Computed values

1. gas-phase ligand exchange RuOF4 + HN(CH3)2 → RuO(N(CH3)2)F3 + HF: transition-state theory with Eckart tunneling on r²SCAN-D4//ωB97X-D3(BJ) (remark: the same calculation in ωB97M-V missed its lab check on rates; overstated, as the saddle lies below the reactants) log10 of the rate constant in cm³ molecule⁻¹ s⁻¹ (100 °C, high-pressure limit) -9.4, log10 of the rate constant in cm³ molecule⁻¹ s⁻¹ (200 °C, high-pressure limit) -9.4, log10 of the rate constant in cm³ molecule⁻¹ s⁻¹ (300 °C, high-pressure limit) -9.4, log10 of the rate constant in cm³ molecule⁻¹ s⁻¹ (400 °C, high-pressure limit) -9.7
2. gas-phase abstraction Ir(acac)(cod) + CH3 → Ir(cyclo[CH2CH2CHCHCH2CHCHCH])(acac) + CH4, acac: acetylacetonate, cod: 1,5-cyclooctadiene: transition-state theory with Eckart tunneling on PW6B95-D3(BJ)//ωB97X-D3(BJ) (remark: not checked against measurements) log10 of the rate constant in cm³ molecule⁻¹ s⁻¹ (100 °C, high-pressure limit) -16.0, log10 of the rate constant in cm³ molecule⁻¹ s⁻¹ (200 °C, high-pressure limit) -15.5, log10 of the rate constant in cm³ molecule⁻¹ s⁻¹ (300 °C, high-pressure limit) -15.0, log10 of the rate constant in cm³ molecule⁻¹ s⁻¹ (400 °C, high-pressure limit) -14.7
3. bimolecular gas-phase exchange HfCl4 + GeH4 → HfHCl3 + GeH3Cl: transition-state theory with Eckart tunneling on CCSD(T)//ωB97X-D3(BJ) (remark: not checked against measurements; its basis overbinds saddles with such heavy atoms, so the barrier is probably too low) log10 of the rate constant in cm³ molecule⁻¹ s⁻¹ (100 °C, high-pressure limit) -34.0, log10 of the rate constant in cm³ molecule⁻¹ s⁻¹ (200 °C, high-pressure limit) -29.5, log10 of the rate constant in cm³ molecule⁻¹ s⁻¹ (300 °C, high-pressure limit) -26.6, log10 of the rate constant in cm³ molecule⁻¹ s⁻¹ (400 °C, high-pressure limit) -24.5
4. reaction of NbF4I with HI to form NbF3I2 and HF in the gas phase: transition-state theory with Eckart tunneling on r²SCAN-D4//ωB97X-D3(BJ) (remark: the same calculation in ωB97M-V missed its lab check on rates) log10 of the rate constant in cm³ molecule⁻¹ s⁻¹ (100 °C, high-pressure limit) -18.2, log10 of the rate constant in cm³ molecule⁻¹ s⁻¹ (200 °C, high-pressure limit) -17.2, log10 of the rate constant in cm³ molecule⁻¹ s⁻¹ (300 °C, high-pressure limit) -16.5, log10 of the rate constant in cm³ molecule⁻¹ s⁻¹ (400 °C, high-pressure limit) -16.1
5. gas-phase reaction CH3CH2SH + SiCl(OSiH3)3 → HCl + Si(OSiH3)3(SCH2CH3), second reactant: a molecular model of a chloride; surface modeled: silica: transition-state theory with Eckart tunneling on r²SCAN-D4//ωB97X-D3(BJ) (remark: not checked against measurements) log10 of the rate constant in cm³ molecule⁻¹ s⁻¹ (100 °C, high-pressure limit) -30.8, log10 of the rate constant in cm³ molecule⁻¹ s⁻¹ (200 °C, high-pressure limit) -27.8, log10 of the rate constant in cm³ molecule⁻¹ s⁻¹ (300 °C, high-pressure limit) -25.8, log10 of the rate constant in cm³ molecule⁻¹ s⁻¹ (400 °C, high-pressure limit) -24.4
6. reaction of Hf(CH3O)(NH2)3 with NH3 to form Hf(NH2)4 and CH3OH in the gas phase: transition-state theory with Eckart tunneling on ωB97M-V//ωB97X-D3(BJ) (remark: this method missed its lab check on rates) log10 of the rate constant in cm³ molecule⁻¹ s⁻¹ (100 °C, high-pressure limit) -19.6, log10 of the rate constant in cm³ molecule⁻¹ s⁻¹ (200 °C, high-pressure limit) -18.0, log10 of the rate constant in cm³ molecule⁻¹ s⁻¹ (300 °C, high-pressure limit) -17.1, log10 of the rate constant in cm³ molecule⁻¹ s⁻¹ (400 °C, high-pressure limit) -16.5
7. the gas-phase oxidative addition RhCl3 + H2S → RhH(SH)Cl3: transition-state theory with Eckart tunneling on PBE0-D3(BJ)//ωB97X-D3(BJ) (remark: the same calculation in ωB97M-V missed its lab check on rates; a ground state's spin is unsure; needs a change of spin, so may be far slower; another path, which needs no crossing of spins, may set the rate; may be far slower at low pressure) log10 of the rate constant in cm³ molecule⁻¹ s⁻¹ (100 °C, triplet path, high-pressure limit) -11.5, log10 of the rate constant in cm³ molecule⁻¹ s⁻¹ (200 °C, triplet path, high-pressure limit) -11.8, log10 of the rate constant in cm³ molecule⁻¹ s⁻¹ (300 °C, triplet path, high-pressure limit) -11.9, log10 of the rate constant in cm³ molecule⁻¹ s⁻¹ (400 °C, triplet path, high-pressure limit) -12.0
8. gas-phase CpH-elimination reaction Rh(cod)Cp + PH3 → Rh(PH2)(cod) + CpH, cod: 1,5-cyclooctadiene: transition-state theory with Eckart tunneling on PBE0-D3(BJ)//ωB97X-D3(BJ) (remark: the same calculation in ωB97M-V missed its lab check on rates) log10 of the rate constant in cm³ molecule⁻¹ s⁻¹ (100 °C, high-pressure limit) -27.7, log10 of the rate constant in cm³ molecule⁻¹ s⁻¹ (200 °C, high-pressure limit) -24.6, log10 of the rate constant in cm³ molecule⁻¹ s⁻¹ (300 °C, high-pressure limit) -22.7, log10 of the rate constant in cm³ molecule⁻¹ s⁻¹ (400 °C, high-pressure limit) -21.3
9. protolytic ligand substitution of RhCl(CO)2(g) with CH3C(O)OH(g) that produces Rh(CH3C(O)O)(CO)2(g) and releases HCl(g): transition-state theory with Eckart tunneling on CCSD(T)//ωB97X-D3(BJ) (remark: the same calculation in ωB97M-V missed its lab check on rates; overstated, as the saddle lies below the reactants; its basis overbinds saddles with such heavy atoms, so the barrier is probably too low) log10 of the rate constant in cm³ molecule⁻¹ s⁻¹ (100 °C, high-pressure limit) -11.8, log10 of the rate constant in cm³ molecule⁻¹ s⁻¹ (200 °C, high-pressure limit) -12.5, log10 of the rate constant in cm³ molecule⁻¹ s⁻¹ (300 °C, high-pressure limit) -13.0, log10 of the rate constant in cm³ molecule⁻¹ s⁻¹ (400 °C, high-pressure limit) -13.3
10. gas-phase reaction Mo((CH3)3CN)2(N(CH3)2)2 + SiH3OH → Mo((CH3)3CN)2(N(CH3)2)(OSiH3) + HN(CH3)2, second reactant: a molecular model of a lone silanol, in its smallest model; surface modeled: silica: transition-state theory with Eckart tunneling on ωB97M-V//ωB97X-D3(BJ) (remark: not checked against measurements; overstated, as the saddle lies below the reactants) log10 of the rate constant in cm³ molecule⁻¹ s⁻¹ (100 °C, high-pressure limit) -15.1, log10 of the rate constant in cm³ molecule⁻¹ s⁻¹ (200 °C, high-pressure limit) -15.4, log10 of the rate constant in cm³ molecule⁻¹ s⁻¹ (300 °C, high-pressure limit) -15.5, log10 of the rate constant in cm³ molecule⁻¹ s⁻¹ (400 °C, high-pressure limit) -15.5
11. the gas-phase reaction Al(CH3CH(CH3)O)(CH3)2 + SiCl(OSiH3)3 → Al(CH3CH(CH3)O)(CH3)Cl + Si(CH3)(OSiH3)3, second reactant: a molecular model of a chloride; surface modeled: silica: transition-state theory with Eckart tunneling on PBE0-D3(BJ)//ωB97X-D3(BJ) (remark: not checked against measurements; the pair has a much lower bound form, so the molecule may stay on the site instead; another of the model's groups binds in the highest saddle, which may lie too low) log10 of the rate constant in cm³ molecule⁻¹ s⁻¹ (100 °C, high-pressure limit) -25.7, log10 of the rate constant in cm³ molecule⁻¹ s⁻¹ (200 °C, high-pressure limit) -24.2, log10 of the rate constant in cm³ molecule⁻¹ s⁻¹ (300 °C, high-pressure limit) -23.1, log10 of the rate constant in cm³ molecule⁻¹ s⁻¹ (400 °C, high-pressure limit) -22.3
12. gas-phase ligand exchange WH2Cp2 + Al(N(CH3)2)3 → WH(N(CH3)2)Cp2 + AlH(N(CH3)2)2: transition-state theory with Eckart tunneling on PW6B95-D3(BJ)//ωB97X-D3(BJ) (remark: not checked against measurements) log10 of the rate constant in cm³ molecule⁻¹ s⁻¹ (100 °C, high-pressure limit) -29.9, log10 of the rate constant in cm³ molecule⁻¹ s⁻¹ (200 °C, high-pressure limit) -27.1, log10 of the rate constant in cm³ molecule⁻¹ s⁻¹ (300 °C, high-pressure limit) -25.3, log10 of the rate constant in cm³ molecule⁻¹ s⁻¹ (400 °C, high-pressure limit) -23.9
13. the gas-phase reaction MoCl5 + SiH3OH → Mo(OSiH3)Cl4 + HCl, second reactant: a molecular model of a lone silanol, in its smallest model; surface modeled: silica: transition-state theory with Eckart tunneling on PBE0-D3(BJ)//ωB97X-D3(BJ) (remark: not checked against measurements) log10 of the rate constant in cm³ molecule⁻¹ s⁻¹ (100 °C, high-pressure limit) -15.9, log10 of the rate constant in cm³ molecule⁻¹ s⁻¹ (200 °C, high-pressure limit) -15.7, log10 of the rate constant in cm³ molecule⁻¹ s⁻¹ (300 °C, high-pressure limit) -15.6, log10 of the rate constant in cm³ molecule⁻¹ s⁻¹ (400 °C, high-pressure limit) -15.4
14. the gas-phase protolysis PtF6 + N2H4 → Pt(NH2NH)F5 + HF: transition-state theory with Eckart tunneling on r²SCAN-D4//ωB97X-D3(BJ) (remark: the same calculation in ωB97M-V missed its lab check on rates; in ωB97M-V at 300 °C it's limited by collisions, so only an upper bound; overstated, as the saddle lies below the reactants; strong spin-orbit coupling is left out) log10 of the rate constant in cm³ molecule⁻¹ s⁻¹ (100 °C, high-pressure limit) -9.4, log10 of the rate constant in cm³ molecule⁻¹ s⁻¹ (200 °C, high-pressure limit) -9.3, log10 of the rate constant in cm³ molecule⁻¹ s⁻¹ (300 °C, high-pressure limit) -9.3, log10 of the rate constant in cm³ molecule⁻¹ s⁻¹ (400 °C, high-pressure limit) -9.3
15. gas-phase protolysis Hf(N(CH3)2)3Cp + N2H4 → Hf(N(CH3)2)2(NH2NH)Cp + HN(CH3)2: transition-state theory with Eckart tunneling on ωB97M-V//ωB97X-D3(BJ) (remark: this method missed its lab check on rates) log10 of the rate constant in cm³ molecule⁻¹ s⁻¹ (100 °C, high-pressure limit) -18.6, log10 of the rate constant in cm³ molecule⁻¹ s⁻¹ (200 °C, high-pressure limit) -18.1, log10 of the rate constant in cm³ molecule⁻¹ s⁻¹ (300 °C, high-pressure limit) -17.7, log10 of the rate constant in cm³ molecule⁻¹ s⁻¹ (400 °C, high-pressure limit) -17.4
16. gas-phase protolysis Pt(MeCp)(CH3)(OH)2 + H2O → Pt(MeCp)(OH)3 + CH4: transition-state theory with Eckart tunneling on PW6B95-D3(BJ)//ωB97X-D3(BJ) (remark: the same calculation in ωB97M-V missed its lab check on rates) log10 of the rate constant in cm³ molecule⁻¹ s⁻¹ (100 °C, high-pressure limit) -42.0, log10 of the rate constant in cm³ molecule⁻¹ s⁻¹ (200 °C, high-pressure limit) -36.2, log10 of the rate constant in cm³ molecule⁻¹ s⁻¹ (300 °C, high-pressure limit) -32.3, log10 of the rate constant in cm³ molecule⁻¹ s⁻¹ (400 °C, high-pressure limit) -29.5